formula & space group & system & theory & distance from Cr to its nearest atom (in the bulk, charge -1) [Å] & Löwdin charge of Cr (in the bulk, charge -1) [e] & Hirshfeld moment of Cr (in the bulk, charge -1) [μB] \\
\hline
Ge (germanium) & Fd$\bar{3}$m & chromium on the germanium site at the undissociated screw dislocation, Burgers vector 1/2⟨110⟩, line along ⟨110⟩, core structure: glide set, reconstructed with a double period, one defect per 16.1 Å of line & r2SCAN meta-GGA & 2.43 & 0.81 & 3.24 \\